First-principles data

According to DFT-PBEsol, Nb5Ag2 (I4/mmm) (-2.4% biaxial strain in the (110) plane) has a calculated band-gap energy of 0.00 eV.
At the B1WC level, monoclinic Ga5AlP2Sb4 (#5) shows a calculated direct gap Eg,dir of 1.237 eV.
At the DFT-r2SCAN level, BaGe6 (Cmcm) shows an E_form of -0.18 eV per atom.
At the DFT-r2SCAN level, monoclinic BaSi4O9 (#5) shows a bulk modulus B0 of 159 GPa.
According to LAK, orthorhombic lead iron tantalate (#25) (+1% [001] uniaxial strain) (remark: not the ground state) has a magnetization M of 0.50 μB/atom.
At the PET-OMat-S (machine-learned potential) level, Cu8Al (C2/m) shows a lowest Γ-point phonon frequency excluding acoustic modes (imaginary reported as negative) of 139.8 1/cm.
At the PET-OMAD-S (machine-learned potential) level, rhombohedral Ti2V2C3 (#160) shows a single-crystal elastic constant C44 of 36.09 GPa, a Hill-averaged Poisson ratio of 0.328, a polycrystalline longitudinal elastic wave velocity vl of 7.506 km/s, a vt (polycrystal) of 3.797 km/s and a ΘD (elastic) of 581.8 K.
At the EAM (force field) level, rhombohedral Ta6Al7 (#166) (-3% [11-20] uniaxial strain) shows a strain energy of 4.971 meV atom⁻¹ and an applied uniaxial stress (σ > 0 for tension) of -3.079 GPa.